First-principles data

1. orthorhombic Mg2AgGa3 (Pmm2): r2SCAN V/N 18.1 Å^3/atom
2. ZrSnO4 (P2/c): r2SCAN0 ΔE_f -2.80 eV per atom
3. monoclinic ZnTeO4 (P21/c): r2SCAN ΔE_f -1.25 eV per atom
4. monoclinic strontium cobalt tungstate: r2SCAN+U shear modulus G 65 GPa, Young's modulus (Y) 170 GPa
5. trigonal Sn2Sb2Te5 (P-3m1): HSE06 calculated band gap E_g 0.26 eV
6. monoclinic KBa7Sr8O16 (C2/m), (112) surface plane: r2SCAN surface energy γ 0.66 J m-2
7. monoclinic Ca5UN5 (C2/m), (101) surface plane: r2SCAN+rVV10 surface energy γ 0.96 J m-2
8. MnCo3B4 (Pm): r2SCAN V/N 7.8 Å^3/atom